First-principles data

[r²SCAN+D3(BJ)] Bi8Se5Cl in R3m, middle pair: E_int of the pair (< 0 for attraction) = 0.424 eV
[HSE06 hybrid DFT] ordered PbSnSe₀.₅Te₁.₅ in P1, no. 1: calculated widest gap in the density of states around E_F = 0.534 eV, calculated energy separation between the highest filled and lowest empty states = 0.534 eV
[DFT (PBEsol)] Co-Au compound CoAu₅, (101) surface slab, t_film ≈ 11 Å, surface ∥ parent {331}_cubic, outermost Au → Ni: total magnetic moment per atom = 0.39 μB per atom
[GAM] Co-Pt-Cu compound Co₂Pt₂Cu in Imm2, no. 44, (010) surface plane, 3.6 Å thick: calculated E_gap = 0.00 eV
[r2SCAN meta-GGA] C2 In1 Sb1 V4 in P6̄m2, no. 187, point defect Zr_V (site 2 of 2), on 1 of 16 sublattice sites: substitution energy = -0.48 eV
[MACE-MPA-0 (machine-learned potential)] 2H-chromium disulfide in P6₃/mmc, no. 194, point defect Al_Cr, on 1 of 8 sublattice sites (remark: doubtful: it includes the strain energy of another functional's geometry): substitution energy = 0.89 eV
[r2SCAN meta-GGA] (100) Se5 Te1 surface in C2, no. 5, 21.1 Å thick: E_vac − E_CBM = 5.06 eV
[OFR2] iridium silver bismuth oxide IrAgBi₂O₈ in P2/m, no. 10, point defect Te_Bi, on 1 of 4 sublattice sites (remark: doubtful: it includes the strain energy of another functional's geometry): substitution energy = -0.01 eV
[r2SCAN meta-GGA] Ca2MgZn4Al3 in P-4m2: DOS within ~0.4 eV of E_F = 0.406 states/eV per atom
[vdW-DF-C09] Zr2NiCu in P21/m, (001) surface, 11.9 Å film: DOS within ~0.2 eV of E_F = 1.020 states/eV per atom
[r2SCAN meta-GGA] MgSnN2, (100) film, about 9 Å thick ({10-10} on the underlying hexagonal axes): E_vac − E_CBM = 4.40 eV
[r2SCAN meta-GGA] Ga2STe2 in Imm2, neutral S-on-Te antisite, 35-atom cell, from the pure elements: formation energy E_f = -0.53 eV